Computed values

| Compound | System | Method | Remark | Scatter (1σ) of the core-level O 1s binding-energy shift (over 24 sites) [eV] |
|---|---|---|---|---|
| amorphous In-Ga-Zn-O (In:Ga:Zn = 1:1:4) | O atom (of those within 4 Å) whose 1s level changes most at an O vacancy (charge +2) | r2SCAN ΔSCF | not checked against measurements; a learned potential made the glass; some sites include a lasting rearrangement of the glass | 0.45 |